Calculated properties

TiMo₂Si₆ (C222) / DFT-r2SCAN / D_calc: 5.58 g/cm³ / decomposition energy (negative if stable): 26 meV atom⁻¹ / cohesive energy: 5.35 eV/atom / density of states at the Fermi energy: 0.33 per eV per atom
LiLaSb (I4/mmm) / DFT-r2SCAN / D_calc: 5.30 g/cm³ / decomposition energy (negative if stable): 55 meV atom⁻¹ / cohesive energy: 3.71 eV/atom / density of states at the Fermi energy: 0.59 per eV per atom
LaCuAs₂ (P4/nmm) / DFT-PBEsol / D_calc: 7.27 g/cm³ / density of states at the Fermi energy: 0.22 per eV per atom
ZnTe (F4̄3m) / r²SCAN+rVV10 / D_calc: 5.70 g/cm³ / decomposition energy (negative if stable): -363 meV atom⁻¹ / cohesive energy: 2.63 eV/atom; vs experiment: density = 5.64 g/cm³ (zincblende), cohesive energy = 109 kcal/mol
SrSbF5 (Pbcm) / r²SCAN+rVV10 / D_calc: 4.79 g/cm³ / decomposition energy (negative if stable): -38 meV atom⁻¹ / cohesive energy: 4.62 eV/atom
LaPtH (P6̄m2) / r²SCAN+rVV10 / D_calc: 9.88 g/cm³ / cohesive energy: 4.95 eV/atom
AcAlN₂ (P2₁/c) / DFT-r2SCAN / D_calc: 7.47 g/cm³ / cohesive energy: 5.64 eV/atom
Al₂GeS₄ (I4) / r²SCAN+rVV10 / D_calc: 2.80 g/cm³ / decomposition energy (negative if stable): 108 meV atom⁻¹ / cohesive energy: 4.29 eV/atom